Computed values

YFeSi$_{2}$ (space group P2$_{1}$/m, #11), (100) surface
functional: DFT-r2SCAN
E$_{vac}$ − E$_{F}$: 3.02 eV

MnFe$_{4}$Ga (space group P$\bar{1}$, #2), (1$\bar{2}$2) surface
functional: DFT-r2SCAN
E$_{vac}$ − E$_{F}$: 4.62 eV

ZrNbTe$_{4}$ (space group C2/m, #12), (100) surface
functional: r2SCAN+D4
E$_{vac}$ − E$_{F}$: 4.81 eV

Ti2Pt3 (space group Cmcm), (001) surface
functional: DFT-r2SCAN
E$_{vac}$ − E$_{F}$: 4.55 eV

Ag$_{3}$In$_{2}$ (space group P$\bar{3}$m1, #164), (01$\bar{1}$2) surface
functional: DFT-r2SCAN
E$_{vac}$ − E$_{F}$: 4.38 eV

GdPd$_{2}$Ga (space group Pnma, #62), (001) surface
functional: DFT-r2SCAN
E$_{vac}$ − E$_{F}$: 3.53 eV

ThAg$_{2}$ (space group P6/mmm, #191), (10$\bar{1}$2) surface
functional: r2SCAN+rVV10
E$_{vac}$ − E$_{F}$: 3.55 eV

HfZr$_{3}$ (space group P6$_{3}$/mmc, #194), (20$\bar{2}$1) surface
functional: DFT-r2SCAN
E$_{vac}$ − E$_{F}$: 3.82 eV

Ir$_{4}$Zn$_{3}$Si (space group I4/mmm, #139), (114) surface
functional: DFT-r2SCAN
E$_{vac}$ − E$_{F}$: 5.06 eV

Co$_{3}$Ga$_{2}$Ge$_{2}$ (space group R$\bar{3}$m, #166), (01$\bar{1}$8) surface, nonmagnetic calculation
functional: r2SCAN+rVV10
E$_{vac}$ − E$_{F}$: 4.82 eV

KPt$_{6}$TlB$_{2}$ (space group P6/mmm, #191), (11$\bar{2}$1) surface
functional: r2SCAN+rVV10
E$_{vac}$ − E$_{F}$: 3.79 eV

Rh$_{2}$WO$_{6}$ (space group P4$_{2}$/mnm, #136), (100) surface
functional: DFT-r2SCAN
E$_{vac}$ − E$_{F}$: 6.01 eV

AlB2-type magnesium diboride, (0001) surface
functional: r2SCAN+rVV10
E$_{vac}$ − E$_{F}$: 3.68 eV

Zr$_{4}$Ta$_{2}$C$_{5}$ (space group C2/m, #12), (10$\bar{1}$) surface
functional: DFT-r2SCAN
E$_{vac}$ − E$_{F}$: 3.54 eV

Hf9W4B (space group P63/mmc), (10-11) surface
functional: DFT-r2SCAN
E$_{vac}$ − E$_{F}$: 3.94 eV

Sc3InN2 (space group P63/mmc), (10-12) surface
functional: r2SCAN+rVV10
E$_{vac}$ − E$_{F}$: 3.23 eV

Zr$_{3}$Se (space group P4$_{2}$/n, #86), (110) surface
functional: DFT-r2SCAN
E$_{vac}$ − E$_{F}$: 3.04 eV

LaPd$_{2}$Au (space group Pmma, #51), (100) surface
functional: DFT-r2SCAN
E$_{vac}$ − E$_{F}$: 3.43 eV

Sc$_{5}$Si$_{3}$ (space group P6$_{3}$/mcm, #193), (10$\bar{1}$2) surface
functional: DFT-r2SCAN
E$_{vac}$ − E$_{F}$: 3.73 eV

Hf2ZrGe2 (space group P4/mbm), (221) surface
functional: DFT-r2SCAN
E$_{vac}$ − E$_{F}$: 4.00 eV

K$_{4}$Nb$_{3}$O$_{10}$ (space group I4/mmm, #139), (001) surface
functional: DFT-r2SCAN
E$_{vac}$ − E$_{F}$: 4.38 eV

β-TiCu$_{4}$, (010) surface
functional: DFT-r2SCAN
E$_{vac}$ − E$_{F}$: 4.65 eV

CaPtSb (space group F$\bar{4}$3m, #216), (110) surface
functional: r2SCAN+rVV10
E$_{vac}$ − E$_{F}$: 3.30 eV

iron germanium telluride (Fe$_{3}$GeTe$_{2}$) (space group P6$_{3}$/mmc, #194), (0001) surface
functional: r2SCAN+rVV10
E$_{vac}$ − E$_{F}$: 4.63 eV